When monoclinic Sb6S2Se2Te5 (C2/m) is calculated with rVV10, the lowest optical phonon frequency at Γ (imaginary shown as negative) is -27.74 cm^-1.
When MgV2Ir3 (P4/mmm) is calculated with DFT (PBEsol), the lowest optical phonon frequency at Γ (imaginary shown as negative) is 74.30 cm^-1.
When W2Al5 (P4/mbm) is calculated with EAM (force field), the lowest optical phonon frequency at Γ (imaginary shown as negative) is 37.17 cm^-1.
We ran DFT (PBEsol) on Fe4Rh5Cu (P4/mmm) and found that its lowest optical phonon frequency at Γ (imaginary shown as negative) is 75.09 cm^-1.
We ran PET-OMat-S (machine-learned potential) on monoclinic Y6GaTe5 (C2/m) and found that its lowest optical phonon frequency at Γ (imaginary shown as negative) is 48.61 cm^-1.
When orthorhombic ScCoH3 (Cmcm) is calculated with DFT (PBEsol), the lowest optical phonon frequency at Γ (imaginary shown as negative) is 175.4 cm^-1.
We ran MACE-MPA-0 (machine-learned potential) on monoclinic CoCu7 (P21/m) and found that its lowest optical phonon frequency at Γ (imaginary shown as negative) is 40.91 cm^-1.
We ran DFT (PBEsol) on VAl12 (Im-3) and found that its lowest optical phonon frequency at Γ (imaginary shown as negative) is 142.8 cm^-1.